Computed values

formula & space group & functional & ε′(633 nm) & ε″(633 nm) \\
\hline
Au3Cd5 & I4/mcm, tetragonal & r2SCAN & -30 & 22 \\
Zr2Pd2AgAuIn2 & P-4m2, tetragonal & r2SCAN & 0.76 & 12 \\
Mo4GaAlC2 & P-6m2 & r2SCAN & -4.0 & 13 \\
Y4NiZn3 & P4/mmm & r2SCAN & 0.51 & 14 \\
Ru5PtAl6 & Immm & r2SCAN & 0.71 & 5.9 \\
Zr5Nb2 & I4/mmm, tetragonal & r2SCAN & -6.2 & 16 \\
Sc3P2Te & P63/mmc, hexagonal & r2SCAN & 5.6 & 7.6 \\
beta-LuAlB4 & - & r2SCAN & -0.15 & 11 \\